Computed values

| Compound | Symmetry | Method | Remark | Result |
|---|---|---|---|---|
| LuSbO4 | C2/m | GGA-PBEsol | - | average electron effective mass 0.51 m_e |
| Zr3SiSe | Cmcm | r²SCAN | - | formation energy -0.96 eV atom⁻¹ |
| CaAg2SiS4 | I222 | LDA | - | atomic volume 19.8 Å3/atom |
| In2HfBr2I4 | C2/m | GGA-PBEsol | doubtful | average electron effective mass 0.91 m_e |